Simulation summary

Task: estimate the ωB97X-D3(BJ) result for the transition state of the gas-phase reaction MoH2Cp2 + Si(CH3)(OSiH3)3 → MoH2(CH3)Cp + Si(OSiH3)3(cyclo[CHCHCHCHCH]) (singlet path, step 1 of 2; second reactant: a molecular model of a methyl; surface modeled: a low-k organosilicate).
Answer: Mo–C distance (bond broken in the reaction) 2.16 Å, molybdenum-carbon bond order from Mayer analysis for the bond that the reaction breaks 2.23, Si–C distance (bond broken in the reaction) 2.03 Å, silicon-carbon bond order from Mayer analysis for the bond that the reaction breaks 0.66, d(Mo–C) for the bond formed by the reaction 2.40 Å and Mayer bond order (MBO) of the Mo–C bond created during the reaction 0.50

Task: estimate the ωB97X-D3(BJ) result for the gas-phase formation of MoO2(CH3)Cl and In(CH3)2Cl from MoO2Cl2 and In(CH3)3 via ligand exchange.
Answer: r(Mo–C) for the bond formed in the first product 2.09 Å, Mayer bond order between the newly bonded Mo and C atoms in the first product 1.06, Hirshfeld charge q(Mo) in the first product 0.89 e, In-Cl bond length in the second product (bond formed by the reaction) 2.36 Å, Mayer bond order of the new In-Cl bond in the second product 0.92 and Hirshfeld atomic charge of In in the second reaction product 0.62 e